Calculated properties

With r²SCAN+rVV10, we obtain for a t-Hf0.5Zr0.5O2 (112) slab in vacuum (P42/nmc, 8 cation layers) (indices based on a 3.6 × 3.6 × 5.2 Å unit cell, alternating Hf/Zr layers, 3 extra O (peroxo) per 37 Å² on each side) (remark: not checked against measurements; it may have no barrier to the lower form; only metastable) a spacing between cation layers 7 and 8 (counted from the face with the higher vacuum level) of 1.755 Å. Calculations on a free-standing (110) slab of monoclinic (P21/c) HfO2 with 8 cation layers (3 HCl adsorbed on each surface per 38 Å² cell) with r²SCAN+rVV10 (remark: not checked against measurements; some molecules are loosely bound and turn easily; sensitive to the arrangement of H) yield a spacing between cation layers 7 and 8 (counted from the face with the higher vacuum level) of 1.551 Å.